Compound  Symmetry  Theory  Result
NaTa3N5  Cmcm, orthorhombic  r2SCAN  average Bader volume of Na 7.2 Å3; average Bader volume of Ta 10.3 Å3; average Bader volume of N 13.6 Å3
La2Ni2Zn15  R-3m, rhombohedral  r2SCAN  average Bader volume of La 22.1 Å3; average Bader volume of Ni 14.5 Å3; average Bader volume of Zn 15.2 Å3
Rb2Sc3F11  P21/m  r2SCAN  average Bader volume of Rb 25.7 Å3; average Bader volume of Sc 8.0 Å3; average Bader volume of F 15.2 Å3
La2CoN2  I4/mmm, tetragonal  r2SCAN  average Bader volume of La 20.3 Å3; average Bader volume of Co 16.9 Å3; average Bader volume of N 14.3 Å3
CoPdGe2  Pmc2_1, orthorhombic  r2SCAN  average Bader volume of Co 11.9 Å3; average Bader volume of Pd 16.8 Å3; average Bader volume of Ge 14.7 Å3
V2GeN  P6_3/mmc, hexagonal  r2SCAN  average Bader volume of V 9.2 Å3; average Bader volume of Ge 19.0 Å3; average Bader volume of N 10.1 Å3
ScGe  Immm, orthorhombic  r2SCAN  average Bader volume of Sc 12.0 Å3; average Bader volume of Ge 26.6 Å3
AlCrF5  Immm, orthorhombic  r2SCAN+U  average Bader volume of Al 3.0 Å3; average Bader volume of Cr 10.7 Å3; average Bader volume of F 14.0 Å3
C4H12N2O8P2Zn2  P-1, triclinic  r2SCAN+rVV10  average Bader volume of N 10.2 Å3; average Bader volume of H 4.2 Å3; average Bader volume of Zn 10.9 Å3; average Bader volume of C 7.6 Å3; average Bader volume of P 2.8 Å3; average Bader volume of O 16.1 Å3
Ce(OH)2F  P2_1/m, monoclinic  r2SCAN+U  average Bader volume of Ce 16.6 Å3; average Bader volume of O 14.5 Å3; average Bader volume of H 3.5 Å3; average Bader volume of F 14.2 Å3
Ca3Mg9Ag2  Immm, orthorhombic  r2SCAN  average Bader volume of Ca 16.8 Å3; average Bader volume of Mg 23.0 Å3; average Bader volume of Ag 47.8 Å3
Ru2HfSb  P4/mmm, tetragonal  r2SCAN  average Bader volume of Ru 18.0 Å3; average Bader volume of Hf 12.4 Å3; average Bader volume of Sb 18.1 Å3
Ba2CeCu2Se5  C2/m, monoclinic  r2SCAN+rVV10  average Bader volume of Ba 26.6 Å3; average Bader volume of Ce 19.3 Å3; average Bader volume of Cu 14.5 Å3; average Bader volume of Se 31.5 Å3
Ti2Pt3Cu3  R32, rhombohedral  r2SCAN  average Bader volume of Ti 9.4 Å3; average Bader volume of Pt 19.6 Å3; average Bader volume of Cu 12.3 Å3
D03 TaW3  -  r2SCAN  average Bader volume of Ta 14.0 Å3; average Bader volume of W 17.1 Å3
La2Co2Br  P-6m2, hexagonal  r2SCAN  average Bader volume of La 25.1 Å3; average Bader volume of Co 19.3 Å3; average Bader volume of Br 35.5 Å3
Y7InS5  Cmcm, orthorhombic  r2SCAN  average Bader volume of Y 17.2 Å3; average Bader volume of In 43.6 Å3; average Bader volume of S 27.2 Å3
Fr2SnAs2  Ibam, orthorhombic  r2SCAN+rVV10  average Bader volume of Fr 46.9 Å3; average Bader volume of Sn 22.9 Å3; average Bader volume of As 43.1 Å3
ZnBeTe2  Cm, monoclinic  r2SCAN+rVV10  average Bader volume of Zn 16.3 Å3; average Bader volume of Be 3.2 Å3; average Bader volume of Te 40.7 Å3
Rb2UPo3  C2/m, monoclinic  r2SCAN+rVV10  average Bader volume of Rb 30.6 Å3; average Bader volume of U 25.1 Å3; average Bader volume of Po 56.7 Å3
SrWF6  R-3  r2SCAN+U  average Bader volume of Sr 17.9 Å3; average Bader volume of W 11.4 Å3; average Bader volume of F 17.6 Å3
NaRaY(BO3)2  R-3  r2SCAN  average Bader volume of Na 9.9 Å3; average Bader volume of Ra 28.1 Å3; average Bader volume of Y 12.3 Å3; average Bader volume of B 1.7 Å3; average Bader volume of O 16.9 Å3
In5Ga5Bi  P-6m2  r2SCAN  average Bader volume of In 26.2 Å3; average Bader volume of Ga 19.9 Å3; average Bader volume of Bi 35.1 Å3
La4CrOS6  Cm, monoclinic  r2SCAN  average Bader volume of La 20.2 Å3; average Bader volume of Cr 11.8 Å3; average Bader volume of O 13.3 Å3; average Bader volume of S 26.9 Å3